Formula	Case	Theory	Remark	Result
amorphous Ga-Zn oxide (Ga:Zn = 1:1)	Zn atom (bonded to 4 O; 2.90 Å from the defect) at interstitial H (charge -1; as H on metal; nearest metals Zn at 1.7 Å, Ga at 1.8 Å, Zn at 2.6 Å, Ga at 2.7 Å and Zn at 2.7 Å)	r²SCAN	such values missed their lab check; a learned potential made the glass; usually not the lowest form at this charge	zinc-67 quadrupolar coupling C_Q 26.3 MHz; η (EFG) 0.64
amorphous In-Ga-Zn oxide (In:Ga:Zn = 1:1:4)	Zn atom (bonded to 3 O at 1.83 to 1.96 Å), defect-free, quenched sample 5	HSE06 on r²SCAN geometries	such values missed their lab check; a learned potential made the glass	zinc-67 quadrupolar coupling C_Q 57.3 MHz
Ga-Zn-O in the amorphous phase (Ga:Zn at. ratio 1:5)	Zn atom (bonded to 3 O and 1 H; to 4 O without the defect; 1.92 Å from the defect) at an O vacancy holding one H (charge +1; as H on metal; the missing O was bonded to 1 Ga and 2 Zn; nearest metals Ga at 1.7 Å, Zn at 1.9 Å, Zn at 2.1 Å, Ga at 3.2 Å and Zn at 3.2 Å)	LAK on r²SCAN geometries	such values missed their lab check; a learned potential made the glass	zinc-67 quadrupolar coupling C_Q 34.4 MHz
Ga-Zn-O in the amorphous phase (Ga:Zn at. ratio 2:1)	Zn atom (bonded to 4 O at 1.90 to 2.25 Å), quenched structure 6, no defects	r²SCAN	such values missed their lab check; a learned potential made the glass	zinc-67 quadrupolar coupling C_Q 46.5 MHz; η (EFG) 0.38
a-InGaZnO (In:Ga:Zn = 1:1:2)	Zn atom (bonded to 4 O; 3.79 Å from the defect) at an O vacancy (charge +2; the missing O was bonded to 1 In and 2 Ga; nearest metals Ga at 1.8 Å, In at 2.4 Å, Ga at 2.7 Å, Ga at 3.2 Å and In at 3.6 Å)	LAK on r²SCAN geometries	such values missed their lab check; a learned potential made the glass	zinc-67 quadrupolar coupling C_Q 40.1 MHz
In-Zn-O in the amorphous phase (In:Zn at. ratio 1:3)	Zn atom (bonded to 3 O; to 4 O without the defect; 3.53 Å from the defect) at interstitial H (charge -1; as H on metal; nearest metals Zn at 1.6 Å, Zn at 1.7 Å, Zn at 2.8 Å, Zn at 3.1 Å and Zn at 3.2 Å)	HSE06 on r²SCAN geometries	such values missed their lab check; a learned potential made the glass; usually not the lowest form at this charge; includes a lasting rearrangement of the glass	zinc-67 quadrupolar coupling C_Q 56.2 MHz
a-InGaZnO (In:Ga:Zn = 2:1:3)	Zn atom (bonded to 4 O; 3.10 Å from the defect) at interstitial H (charge +1; as a hydroxyl; nearest metals Ga at 2.5 Å, In at 2.5 Å, Ga at 2.8 Å, Zn at 2.9 Å and In at 2.9 Å)	r²SCAN	such values missed their lab check; a learned potential made the glass	zinc-67 quadrupolar coupling C_Q 12.3 MHz; η (EFG) 0.39
a-InGaZnO (In:Ga:Zn = 1:3:2)	Zn atom (bonded to 4 O; 3.45 Å from the defect) at an O vacancy (charge 0; the missing O was bonded to 2 In and 1 Ga; nearest metals In at 1.3 Å, In at 1.8 Å, Ga at 2.9 Å, Zn at 3.3 Å and Zn at 3.5 Å)	r²SCAN	such values missed their lab check; a learned potential made the glass	zinc-67 quadrupolar coupling C_Q 23.3 MHz; η (EFG) 0.19
Ga-Zn-O in the amorphous phase (Ga:Zn at. ratio 1:2)	Zn atom (bonded to 4 O at 1.91 to 2.13 Å), quenched structure 7, no defects	HSE06 on r²SCAN geometries	such values missed their lab check; a learned potential made the glass	zinc-67 quadrupolar coupling C_Q 18.4 MHz
In-Zn-O in the amorphous phase (In:Zn at. ratio 2:1)	Zn atom (bonded to 4 O; 3.26 Å from the defect) at an O vacancy (charge +2; the missing O was bonded to 3 In; nearest metals In at 2.1 Å, In at 2.5 Å, In at 2.8 Å, Zn at 3.0 Å and Zn at 3.3 Å)	LAK on r²SCAN geometries	such values missed their lab check; a learned potential made the glass; includes a lasting rearrangement of the glass	zinc-67 quadrupolar coupling C_Q -10.6 MHz
a-InGaZnO (In:Ga:Zn = 1:3:6)	Zn atom (bonded to 4 O; 2.21 Å from the defect) at an O vacancy (charge +2; the missing O was bonded to 1 In, 1 Ga and 2 Zn; nearest metals Ga at 2.2 Å, Zn at 2.2 Å, Zn at 2.3 Å, In at 2.5 Å and Zn at 2.9 Å)	HSE06 on r²SCAN geometries	such values missed their lab check; a learned potential made the glass	zinc-67 quadrupolar coupling C_Q 23.9 MHz
In-Zn-O in the amorphous phase (In:Zn at. ratio 1:5)	Zn atom (bonded to 4 O at 1.96 to 2.04 Å) (the higher in coupling of 2 such), quenched structure 3, no defects	HSE06 on r²SCAN geometries	such values missed their lab check; a learned potential made the glass	zinc-67 quadrupolar coupling C_Q 17.5 MHz
In-Zn-O in the amorphous phase (In:Zn at. ratio 1:2)	Zn atom (bonded to 4 O; 3.77 Å from the defect) at interstitial H (charge -1; as H on metal; nearest metals Zn at 1.6 Å, In at 2.2 Å, Zn at 2.4 Å, In at 3.1 Å and Zn at 3.1 Å)	HSE06 on r²SCAN geometries	such values missed their lab check; a learned potential made the glass; usually not the lowest form at this charge; the sign means little, as η is near 1	zinc-67 quadrupolar coupling C_Q 9.2 MHz
a-InGaZnO (In:Ga:Zn = 3:1:1)	Zn atom (bonded to 4 O; 3.41 Å from the defect) at an O vacancy (charge +2; the missing O was bonded to 2 In and 1 Ga; nearest metals Ga at 2.1 Å, In at 2.2 Å, In at 2.3 Å, In at 3.1 Å and Zn at 3.4 Å)	HSE06 on r²SCAN geometries	such values missed their lab check; a learned potential made the glass	zinc-67 quadrupolar coupling C_Q 35.4 MHz
a-InGaZnO (In:Ga:Zn = 4:1:1)	Zn atom (bonded to 4 O; 3.52 Å from the defect) at an O vacancy with one H 4.0 Å away (charge -1; as H on metal; the missing O was bonded to 4 In; the metals nearest to the vacant site are In at 1.7 Å, In at 1.9 Å, In at 2.0 Å, Zn at 3.7 Å and Ga at 3.8 Å)	LAK on r²SCAN geometries	such values missed their lab check; a learned potential made the glass; metals trap two of the electrons, and in HSE06 such forms are almost never as stable as charge +1; the sign means little, as η is near 1	zinc-67 quadrupolar coupling C_Q -13.6 MHz